Calculated properties

Q: What does HSE06 give for the Al_Si–Fᵢ center in 4H-silicon carbide (lowest-energy configuration for each charge state) (remark: the pair may not be bound; its two charges lie on unlike sites or axes; not checked against measurements)?
A: The transition level above the valence band top at a hydrostatic volume change of -1.5% (0/-2) is 1.646 eV, the transition level above the valence band top at a hydrostatic volume change of +1.5% (0/-2) is 1.647 eV, the transition level above the valence band top at -2% biaxial strain in the (001) plane (0/-2) is 1.702 eV, the transition level above the valence band top at +2% biaxial strain in the (001) plane (0/-2) is 1.419 eV, the transition level above the valence band top at -1% strain under uniaxial stress along [100] in the most favourable orientation (0/-2) is 1.606 eV and the transition level above the valence band top at +1% strain under uniaxial stress along [100] in the most favourable orientation (0/-2) is 1.583 eV.

Task: estimate the PBEsol result for the band of the C-H stretch of CH bonded to two C, Ir and Ru (one mode per cell) at the reacting site after the step Ru(EtCp)2 → C14H17Ru* + H* (Ru(EtCp)2 dissociates at a C-H bond of an ethyl's CH3) on bare Ir(111) (1.0 nm² cell) (remark: the product may have lower forms).
Answer: mean length of the stretching bonds 1.169 Å

Task: estimate the r2SCAN result for a Zn atom (bonded to 4 O at 1.90 to 2.05 Å) in a-In-Zn-O (cation ratio In:Zn = 2:1) (defect-free, melt-quenched sample 7) (remark: such values missed their lab check; a learned potential made the glass).
Answer: quadrupole coupling C_Q of ⁶⁷Zn 34.1 MHz and field-gradient asymmetry η 0.39

Q: What does harmonic transition-state theory on optB88-vdW//rev-vdW-DF2 give for Si₂H₆(ads) → SiH₃SiH₂(ads) + H(ads) on MoSi₂(112) (tetragonal, Si termination, F precoverage 16.9 nm⁻²) (in-plane cell area 1.24 nm²) (remark: the same calculation in rev-vdW-DF2 missed its lab check on clean surfaces' barriers; the surface itself rearranges; the layer rearranges into a higher form than its reference, and a lower one may exist; the layer has a lower arrangement that the search missed; may include a further rebuilding of the surface)?
A: The log10 of the backward rate constant in s⁻¹ (300 °C, per site at unit coverages) is 7.3.

Q: What does HSE06 on r2SCAN+rVV10 geometries give for layered hexagonal (held flat) GaN with Be on 8.33% of the cation sites and Sn on 8.33% of the cation sites (stress-free, one quasi-random Ga40Be4Sn4N48 cell) (remark: not checked against measurements)?
A: The energy relative to the wurtzite phase is 424.3 meV per formula unit.

Task: estimate the r2SCAN result for an extra Rh atom in amorphous GeSe (Fermi level at mid-gap) (remark: not checked against measurements; a learned potential made the glass).
Answer: most stable charge state 0.00 e

Q: What does harmonic transition-state theory on optB88-vdW//rev-vdW-DF2 give for the reaction CH2C(O)O* + O* → CHC(O)O* + OH* on Rh(100) (remark: the same calculation in rev-vdW-DF2 missed its lab check on barriers)?
A: The log10 of the forward rate constant in s⁻¹ (200 °C, per site at unit coverages) is -0.3, the log10 of the forward rate constant in s⁻¹ (300 °C, per site at unit coverages) is 1.9, the log10 of the forward rate constant in s⁻¹ (400 °C, per site at unit coverages) is 3.5 and the log10 of the backward rate constant in s⁻¹ (300 °C, per site at unit coverages) is 2.9.

Q: What does DD-r2SCAN give for the N_O–Fᵢ center in low quartz (silica) (net spin moment: 1 μB for charge +1, 0 μB for charge 0)?
A: The mass-weighted displacement ΔQ between the charge states (+1/0) is 2.01 amu^½ Å and the largest displacement of an atom between the charge states (+1/0) is 0.18 Å.

Task: estimate the r2SCAN on PBEsol geometries result for randomly distributed Cl_Co substitutional defects in cubic cobalt disilicide [Fm3̄m, cubic] (Co-site fraction 9%, overall site fraction 2.9/100) (remark: many defects may have changed form on relaxing).
Answer: rough share of the projected density of states at the Fermi level (on Co) 72 %, rough share of the projected density of states at the Fermi level (on Si) 26 % and rough share of the projected density of states at the Fermi level (on Cl) 2 %

Q: What does r2SCAN with HSE06 band edges give for Au on In's site in InAl3P4 [P-43m] (an ordered alloy, in the growth that favours it most, with chemical potentials relative to the elements of -0.06 eV for Au and -0.5 eV for In) (remark: not converged with the cell's size; not checked against measurements)?
A: The formation energy with Fermi level at valence band top (charge +2) is 1.88 eV.

Task: estimate the r2SCAN result for an O atom (bonded to 1 In and 2 Ga; 3.58 Å from the defect) at an O vacancy holding one H (charge +1; as H on metal; the missing O was bonded to 1 In and 2 Zn; nearest metals Zn at 1.9 Å, Zn at 2.0 Å, In at 2.1 Å, In at 3.3 Å and Ga at 3.4 Å) in In-Ga-Zn oxide (amorphous, 3:1:2 metal atomic ratio) (remark: not checked against measurements; a learned potential made the glass; without the cell's charged background, about 0.2 eV higher per unit of positive charge; with the core hole its sign may differ).
Answer: initial-state O 1s binding-energy shift (relative to its element's mean in the defect-free film) 0.20 eV and initial-state O 1s binding-energy shift (relative to the same atom without the defect) 0.04 eV

Task: estimate the HSE06 result for the Al_Mg–Hᵢ center in magnesium oxide (charge +1, spin 1/2, about Cs symmetry, nucleus: Mg with 1 H at 1.91 Å and 6 O at 2.08 to 2.18 Å, 1.91 Å from the atom with the most spin) (remark: this charge is never the stable one; the isotropic part lacks core polarization).
Answer: isotropic ²⁵Mg hyperfine coupling a 3.33 MHz and axial ²⁵Mg hyperfine coupling b (A∥ = a + 2b) -0.49 MHz

Task: estimate the r2SCAN ΔSCF on r2SCAN+rVV10 geometries result for an N atom (bonded to N and O) of intact adsorbed N2O on bare anatase-phase TiO₂ (101) substrate (areal coverage of 0.86 per square nanometer) (remark: not checked against measurements).
Answer: initial-state part of the N 1s shift (relative to N bonded to N and O in gaseous N2O) 0.89 eV

Task: estimate the transition-state theory on PBEsol with r2SCAN+rVV10's prefactor result for a single Bi adatom on Al(110) (remark: the same calculation in r2SCAN+rVV10 missed its lab check on barriers; the prefactor is assumed, and may be tenfold off).
Answer: rate per path of exchange with a surface atom (25 °C) 3.8 s⁻¹, rate per path of exchange with a surface atom (100 °C) 760 s⁻¹, rate per path of exchange with a surface atom (250 °C) 320000 s⁻¹ and rate per path of exchange with a surface atom (400 °C) 8.9e+06 s⁻¹

Task: estimate the PBEsol result for Be at the coincidence interface of Mo(001) with TiN(001) (one solute atom per 0.79 nm², matched at 8:9 surface cells, rotated by 45°, TiN strained by -0.7% and -0.7%) (remark: the same calculation in r2SCAN missed its lab check; an idealized interface, with no sites tried inside the TiN).
Answer: Rice-Wang change in the work of separation per solute atom (negative if embrittling) (solute on the Mo fracture surface) 0.50 eV

Q: What does RPBE//rev-vdW-DF2 give for the reaction Hf(Cp)* + H* → Hf* + CpH* on Hf/N-terminated HfN(100) (remark: a lower minimum lies just before the saddle; only an estimate, as no saddle converged)?
A: The activation barrier from the separately adsorbed reactants is 2.95 eV.

Task: estimate the ωB97M-V without VV10//ωB97X-D3(BJ) result for gaseous Cr(CO)4(OH2) (name: aquatetracarbonylchromium).
Answer: dipole moment 7.15 D

Q: What does r2SCAN give for a Zn atom (bonded to 4 O; 3.36 Å from the defect) at interstitial H (charge -1; as H on metal; nearest metals In at 1.9 Å, Zn at 2.0 Å, In at 2.2 Å, In at 3.2 Å and In at 3.2 Å) in a-In-Zn-O (cation ratio In:Zn = 1:2) (remark: such values missed their lab check; a learned potential made the glass; usually not the lowest form at this charge)?
A: The quadrupole coupling C_Q of ⁶⁷Zn is -25.3 MHz and the field-gradient asymmetry η is 0.22.

Q: What does r2SCAN on HSE06 geometries give for C on O's site next to La on Al's site in alpha-Al2O3 [R-3c] (charge +1, spin 1/2, about C1 symmetry, nucleus: O with 4 Al at 1.83 to 1.97 Å, 2.6 Å from the atom with the most spin) (remark: this charge is never the stable one)?
A: The quadrupole coupling eQVzz/h of ¹⁷O is 2.42 MHz and the net spin on the atom (in its Voronoi cell) is 0.044 electrons.

Q: What does HSE06 give for the Lu_Hf–Ti_Hf center in monoclinic hafnia [P2₁/c, monoclinic] (charge 0, spin 1/2, about C1 symmetry, nucleus: O with 3 Hf at 2.04 to 2.18 Å, 2.74 Å from the atom with the most spin)?
A: The isotropic ¹⁷O hyperfine coupling a is -8.42 MHz, the axial ¹⁷O hyperfine coupling b (A∥ = a + 2b) is -7.55 MHz, the quadrupole coupling eQVzz/h of ¹⁷O is -1.37 MHz, the field-gradient asymmetry η is 0.88, the net spin on the atom (in its Voronoi cell) is 0.042 electrons and the net s spin on the atom (in its PAW sphere) is 0.001 electrons.

Q: What does r2SCAN+rVV10//rev-vdW-DF2 give for adsorbed Si₂H₆ reacting with adsorbed Cl to give adsorbed SiH₃SiH₂ plus adsorbed HCl on the Si-terminated (111) surface of NiSi₂ precovered with 8.7 Cl per nm² (in-plane cell area 1.15 nm²) (remark: the same calculation in rev-vdW-DF2 missed its lab check on clean surfaces' barriers; the barrier may be too high, as the path starts above the reactants' lowest state; the surface itself rearranges; the layer rearranges into a higher form than its reference, and a lower one may exist; a lower path, on which other bonds change too, may exist)?
A: The energy of the transition state less that on the clean surface, both relative to the gas is 2.94 eV.

Q: What does PBEsol + non-self-consistent spin-orbit coupling on rescaled r2SCAN geometries give for an isolated 0.69 nm thick (010) slab of orthorhombic palladium monosilicide [Pnma, orthorhombic] (4-layer slab at 300 K, current in the [001] direction) (remark: not checked against measurements)?
A: The ballistic conductance per width is 3.37 G₀/nm, the ballistic conductance per cross-sectional area is 0.381 ×10¹⁵ S/m², the ratio to the bulk's ballistic conductance per area is 0.824 and the ratio to the bulk's conductivity (at the same constant relaxation time) is 0.562.

Task: estimate the RPBE on rescaled r2SCAN geometries result for an isolated 1.53 nm thick (111) slab of cubic Al₂Sc [Fd3̄m, cubic] (13-atomic-layer slab, Al-terminated on both sides, unrelaxed spacing of 1.64 Å to the subsurface Sc layer).
Answer: density of states at the Fermi level 0.504 states/(eV atom)

Task: estimate the r2SCAN+rVV10 result for H₂O₂* on bixbyite In₂O₃(111) fluorinated with 3.4 bridging F per nm² (undissociated, 0.56 molecules/nm²) (remark: not checked against measurements).
Answer: adsorption energy (negative if bound) -1.37 eV

Task: estimate the r2SCAN on r2SCAN+rVV10 geometries result for a surface N atom (bonded to H and Si, and to Si of the adsorbate; donating an H bond to N; 0.1 Å above the adsorbate-free surface's top heavy atom) beside the adsorbed product of the step N-SiH(NMe2)2* + H → N-Si(NMe2)2* + H2 (earlier: SiH(NMe2)3 binds at N-H and loses NMe2 as HNMe2) on β-Si₃N₄(0001) slab terminated by 6.0 NH₂ and 6.0 NH per square nanometer of surface (areal coverage of 0.67 per square nanometer) (remark: the product may have lower forms).
Answer: Bader charge of N (ground state) -2.00 e and Bader charge of N (with the core hole, counting its charge) -1.60 e

Task: estimate the ωB97M-V//ωB97X-D3(BJ) result for the gas-phase dissociation CrO2Et2 → Cr(O)Et2 + O (remark: not checked against measurements; unsure, as CCSD(T) disagrees; the double hybrid and the other functionals disagree).
Answer: bond dissociation energy at 0 K 4.86 eV

Task: estimate the r2SCAN result for the Sn_Ga–Va_Ga center in gallium nitride (lowest-energy configuration for each charge state) (remark: not checked against measurements).
Answer: relaxation volume (charge 0) 7.9 Å³, slope of the formation energy with tensile biaxial strain in the (001) plane (charge 0) -157 meV/%, slope of the formation energy with tensile strain under uniaxial stress along [100] (charge 0, minimum over orientations) -55 meV/% and slope of the formation energy with tensile strain under uniaxial stress along [100] (charge 0, maximum over orientations) -50 meV/%

Task: estimate the r2SCAN+rVV10 result for OH/RuO₂(110), clean surface (undissociated, 0.85 molecules/nm²) (remark: the slab's magnetism is unchecked; the slab's magnetism is probably much exaggerated).
Answer: net Bader charge on the adsorbate -0.40 e, work function change on adsorption 0.25 eV and magnitude of the adsorbate's Hirshfeld spin moment 0.23 μB

Q: What does r2SCAN give for an O atom (bonded to 2 Ga and 1 Zn; 3.90 Å from the defect) at an O vacancy holding one H (charge +1; as H on metal; the missing O was bonded to 2 Ga and 1 Zn; nearest metals Zn at 1.9 Å, Ga at 2.0 Å, Ga at 3.1 Å, Zn at 3.3 Å and Zn at 3.5 Å) in amorphous Ga-Zn oxide (Ga:Zn = 1:1) (remark: such values missed their lab check; a learned potential made the glass)?
A: The quadrupole coupling C_Q of ¹⁷O is 4.98 MHz and the field-gradient asymmetry η is 0.50.

Task: estimate the r2SCAN+rVV10 result for one Cs atom on a free-standing 1H-WS₂ sheet with a WS3 vacancy complex cut from the top side, three S neighbours of the missing W being absent (remark: this method missed its lab check).
Answer: binding energy (at its deepest site, against the free atom, positive if bound) 3.16 eV, energy relative to the free atom (at the transition state for passing through) 2.26 eV, energy relative to bulk Cs (at its deepest site) -2.39 eV, energy relative to bulk Cs (at the transition state for passing through) 3.03 eV, energy relative to an adatom on the pristine sheet (at its deepest site) -1.47 eV and energy relative to an adatom on the pristine sheet (at the transition state for passing through) 3.95 eV

Q: What does LAK on r2SCAN geometries give for an In atom (bonded to 5 O; 3.82 Å from the defect) at interstitial H (charge -1; as H on metal; nearest metals Ga at 1.7 Å, In at 2.3 Å, Ga at 2.9 Å, Ga at 3.2 Å and In at 3.3 Å) in a-In-Ga-O (cation ratio In:Ga = 3:1) (remark: such values missed their lab check, which had only other elements; a learned potential made the glass; usually not the lowest form at this charge; the sign means little, as η is near 1)?
A: The quadrupole coupling C_Q of ¹¹⁵In is 277 MHz.

Q: What does HSE06 ΔSCF on r2SCAN geometries give for the Si_Y–Hᵢ center in C-type yttria (charge +2, on the Y site with 6 O at 2.25 to 2.33 Å, atom: Si with 4 O at 1.68 to 1.69 Å, part of the defect) (remark: such values missed their lab check; the frozen core may make Si's shifts 10 to 20% too large)?
A: The core-level Si 2p binding-energy shift (relative to Si on Y's site at charge +1) is 0.26 eV.